GeNiRuSi (P2₁/m, #11), +1.5% (010) biaxial strain; PBE; electronic density of states near the Fermi level (within about 0.2 eV) 0.378 states/eV per atom; strain-induced change in total energy 5.644 meV atom⁻¹; mean in-plane stress (negative in compression) 4.303 GPa
niobium phosphide (NbP) (P6₃/mmc, #194); PBE; electronic density of states near the Fermi level (within about 0.2 eV) 0.722 states/eV per atom
rock-salt ZrN (Fm-3m); AM05; electronic density of states near the Fermi level (within about 0.2 eV) 0.327 states/eV per atom; ⟨v_F⟩ 10.34 10⁵ m/s; Hill-averaged shear modulus G_H 159.4 GPa; Young's modulus (Voigt–Reuss–Hill average) 399.1 GPa; elastic stiffness coefficient c11 585.8 GPa; elastic stiffness coefficient c12 108.8 GPa; vs observed: shear modulus = 160 GPa, Young's modulus = 495 GPa (fcc), C11 = 471 GPa (rock salt), C12 = 88 GPa (rock salt)
ordered Fe₃Ge₀.₅Si₀.₅ (P4/mmm, #123), +2% (001) biaxial strain; PBEsol; electronic density of states near the Fermi level (within about 0.2 eV) 0.833 states/eV per atom; electron spin polarization in an energy window around E_F -60.27 %; maximum atom-resolved spin moment 2.241 Bohr magnetons; strain-induced change in total energy 2.674 meV atom⁻¹; mean in-plane stress (negative in compression) 1.410 GPa
B₂NSb (C2/m, #12); LDA (remark: doubtful: the cells may differ in a second way, such as a distortion that only some of them made, so their differences needn't come from the stated change); electronic density of states near the Fermi level (within about 0.2 eV) 0.080 states/eV per atom
HfMoC2 (R-3m); PBE; electronic density of states near the Fermi level (within about 0.2 eV) 0.325 states/eV per atom; ⟨v_F⟩ 4.926 10⁵ m/s
Cu₂NiPt (P3m1, #156); PBE; electronic density of states near the Fermi level (within about 0.2 eV) 0.986 states/eV per atom; ⟨v_F⟩ 3.202 10⁵ m/s; electron spin polarization in an energy window around E_F -53.49 %; maximum atom-resolved spin moment 0.490 Bohr magnetons; directionally averaged bare plasma frequency 5.622 eV; in-plane Drude plasma frequency 6.032 eV
Ti3Sn (Pm-3m), +1.5% uniaxial strain along [001]; SCAN; electronic density of states near the Fermi level (within about 0.2 eV) 1.211 states/eV per atom; ⟨v_F⟩ 1.932 10⁵ m/s
FeMnNi (P3m1, #156); SCAN; electronic density of states near the Fermi level (within about 0.2 eV) 1.192 states/eV per atom; ⟨v_F⟩ 2.920 10⁵ m/s
Si4C3Ge (Cm); PBEsol; electronic density of states near the Fermi level (within about 0.2 eV) 0.217 states/eV per atom
CaMg₄Sc (F-43m, #216); PBEsol; electronic density of states near the Fermi level (within about 0.2 eV) 0.832 states/eV per atom
Sb4Bi3I3 (C2/m); PBEsol; electronic density of states near the Fermi level (within about 0.2 eV) 0.633 states/eV per atom
CGe₂PbSi₂ (P3m1, #156), +0.8% (0001) biaxial strain; vdW-DF-C09; electronic density of states near the Fermi level (within about 0.2 eV) 0.250 states/eV per atom
B₄Co₂Mo (Immm, #71), +3% (010) biaxial strain; AM05; electronic density of states near the Fermi level (within about 0.2 eV) 0.277 states/eV per atom; strain-induced change in total energy 27.17 meV atom⁻¹; mean in-plane stress (negative in compression) 17.48 GPa
Co₃Ir₃MoTi (P-4m2, #115), -1% (001) biaxial strain; LAK; electronic density of states near the Fermi level (within about 0.2 eV) 0.516 states/eV per atom; strain-induced change in total energy 3.917 meV atom⁻¹; mean in-plane stress (negative in compression) -4.784 GPa
IrNi₂PtSi₂ (P3m1, #156); PBE; electronic density of states near the Fermi level (within about 0.2 eV) 0.436 states/eV per atom
CrMnTe₂ (Pmma, #51), initial structure Pmc2_1; PBE; electronic density of states near the Fermi level (within about 0.2 eV) 0.580 states/eV per atom; electron spin polarization in an energy window around E_F 7.83 %; maximum atom-resolved spin moment 3.853 Bohr magnetons; ΔE (vs. Pmma phase) 0.000 meV atom⁻¹
CCrNW (I-4m2, #119), under an applied pressure of 6 GPa; PBE; electronic density of states near the Fermi level (within about 0.2 eV) 0.619 states/eV per atom; electron spin polarization in an energy window around E_F 17.94 %; maximum atom-resolved spin moment 1.892 Bohr magnetons
sudovikovite (platinum diselenide); LDA (remark: doubtful: it relaxed to a cell whose proportions differ from the given one's by over 8%); electronic density of states near the Fermi level (within about 0.2 eV) 0.280 states/eV per atom; ⟨v_F⟩ 4.788 10⁵ m/s
FeLa₂O₆Ti (Fm-3m, #225); r2SCAN; electronic density of states near the Fermi level (within about 0.2 eV) 0.237 states/eV per atom; electron spin polarization in an energy window around E_F -99.79 %; maximum atom-resolved spin moment 3.580 Bohr magnetons
C₅TaTi₄ (I4/mmm, #139), lattice parameters set to Zr₄TaC₅ values; WC; electronic density of states near the Fermi level (within about 0.2 eV) 0.249 states/eV per atom
boron antimonide (BSb), isolated sheet; LDA+SOC (remark: doubtful); electronic density of states near the Fermi level (within about 0.2 eV) 0.413 states/eV per atom
AlZn (Pmma, #51); PBE; electronic density of states near the Fermi level (within about 0.2 eV) 0.384 states/eV per atom
TaNbN2 (Imm2), -2% biaxial strain in the (100) plane; PW91; electronic density of states near the Fermi level (within about 0.2 eV) 0.072 states/eV per atom; strain-induced change in total energy 20.86 meV atom⁻¹; mean in-plane stress (negative in compression) -15.48 GPa
CoPt₃Si₄ (I4mm, #107); PBEsol; electronic density of states near the Fermi level (within about 0.2 eV) 0.193 states/eV per atom
Nb₂Ru₂TaW (P4mm, #99), +1.5% (110) biaxial strain; TPSS; electronic density of states near the Fermi level (within about 0.2 eV) 0.859 states/eV per atom
C₃HfTa₂ (P-3m1, #164), -2.4% (0001) biaxial strain; r2SCAN; electronic density of states near the Fermi level (within about 0.2 eV) 0.266 states/eV per atom
Fe₂Si₂Y (I4/mmm, #139); rev-vdW-DF2; electronic density of states near the Fermi level (within about 0.2 eV) 0.896 states/eV per atom
Bi₄CdGa₄Ni (C222, #21), under an applied pressure of 4.5 GPa; r2SCAN; electronic density of states near the Fermi level (within about 0.2 eV) 0.438 states/eV per atom
NbSeTe (P63mc); PBE+D3(BJ); electronic density of states near the Fermi level (within about 0.2 eV) 0.999 states/eV per atom; Hill-averaged shear modulus G_H 22.89 GPa; Young's modulus (Voigt–Reuss–Hill average) 58.84 GPa; elastic stiffness coefficient c11 120.0 GPa; elastic stiffness coefficient c12 39.13 GPa; elastic stiffness coefficient c13 9.29 GPa
I₆TiV (P-31m, #162), uniaxial [0001] strain of +1%, laterally clamped; PBE; electronic density of states near the Fermi level (within about 0.2 eV) 0.558 states/eV per atom; electron spin polarization in an energy window around E_F 53.38 %; maximum atom-resolved spin moment 2.078 Bohr magnetons
CrNbS4, sheet; PBEsol; electronic density of states near the Fermi level (within about 0.2 eV) 0.455 states/eV per atom; electron spin polarization in an energy window around E_F -50.43 %; maximum atom-resolved spin moment 0.764 Bohr magnetons